With PBE0, we obtain for lithium hexafluoroplumbate (P-31m, #162) a formation energy of -2.51 eV/atom.

Calculations on NbTa<sub>5</sub>C<sub>6</sub> (C2/m, #12) with DFT-r2SCAN yield a density of 13.30 g/cm³, an energy above competing phases of 5 meV/atom, a cohesive energy of 8.31 eV/atom and a states at Fermi level of 0.28 per eV per atom.

Experimentally, SrH2 (Pnma) has a density of 3.269 g/cm³ (orthorhombic). Calculations on cotunnite-type SrH2 (Pnma) with optB86b-vdW yield a density of 3.40 g/cm³ and an energy above competing phases of -552 meV/atom.

With DFT-r2SCAN, we obtain for the B2 nickel monosilicide (1 1 1) surface (no spin) a surface energy of 0.61 J/m2.

Calculations on InCu<sub>2</sub>Tb (Fm-3m, #225) with DFT-r2SCAN yield a bulk modulus of 96 GPa.

Calculations on Nb<sub>2</sub>Te (P4/nmm, #129) with vdW-DF3-opt2 yield a formation energy of -0.28 eV/atom.

Calculations on MgIrSb (F-43m) with DFT-r2SCAN yield a density of 9.35 g/cm³, an energy above competing phases of 12 meV/atom, a cohesive energy of 4.23 eV/atom and a states at Fermi level of 0.57 per eV per atom.

Calculations on CuBiP<sub>2</sub>S<sub>6</sub> (R-3, #148) with r²SCAN+rVV10 yield a shear modulus of 15 GPa and a Young's modulus of 39 GPa.

With Boltzmann equation in r²SCAN+U, we obtain for rhombohedral NdCr<sub>3</sub>B<sub>4</sub>O<sub>12</sub> (remark: without scattering by spins) a ratio of the best direction's lattice thermal conductivity to the worst's at 300 K by the Boltzmann equation in r2SCAN+U of 1.01, a lattice thermal conductivity in r2SCAN+U at 300 K in the worst direction of 8.00 W/(m K) and a mean lattice thermal conductivity at 300 K by the Boltzmann equation in r2SCAN+U of 8.04 W/(m K).

Calculations on wurtzite-derived cadmium germanium nitride (temperature: 300, mass of: Cd, mass: 65.4) with Boltzmann equation in r²SCAN, with Cd's mass set to 65.4 yield a mean lattice thermal conductivity at 300 K by the Boltzmann equation in r2SCAN, with one element's mass changed of 33.03 W/(m K), a lattice thermal conductivity in its best direction at 300 K by the Boltzmann equation in r2SCAN, with one element's mass changed of 35.01 W/(m K), a lattice thermal conductivity in its worst direction at 300 K by the Boltzmann equation in r2SCAN, with one element's mass changed of 30.21 W/(m K), a ratio of the best direction's lattice thermal conductivity to the worst's at 300 K by the Boltzmann equation in r2SCAN, with one element's mass changed of 1.16, a mean lattice thermal conductivity with one isotope of each element at 300 K by the Boltzmann equation in r2SCAN, with one element's mass changed of 34.31 W/(m K) and a mean width of the phonons, as a share of their frequency, at 300 K by the Boltzmann equation in r2SCAN, with one element's mass changed of 0.80 %.

With DFT-r2SCAN, we obtain for HgPt<sub>2</sub>Po<sub>3</sub> (P-3m1, #164) a phonon-limited resistivity at 300 K along the best direction of 68.00 μΩ cm.

Calculations on SmBa<sub>2</sub>SbO<sub>6</sub> (Fm-3m, #225) with DFT-HSE06 (remark: 4f levels left out) yield a theoretical band gap of 5.71 eV.

With r²SCAN+rVV10, we obtain for Ba2MnTe3 (Pnma) a shear modulus of 18 GPa and a Young's modulus of 46 GPa.

Calculations on InKTe<sub>2</sub> (I4/mcm, #140) with DFT-HSE06 yield an electronic permittivity of 6.30, a lowest optical vibration at Γ of 52 cm⁻¹ and a highest vibration at Γ, with the longitudinal shift of 189 cm⁻¹.

Calculations on wolframite-type nickel molybdate with r²SCAN+U yield a density of 5.69 g/cm³ and an energy above competing phases of -65 meV/atom.

Calculations on SnHgK<sub>2</sub>Te<sub>4</sub> (I-42m, #121) with r²SCAN+rVV10 yield a bulk modulus of 21 GPa.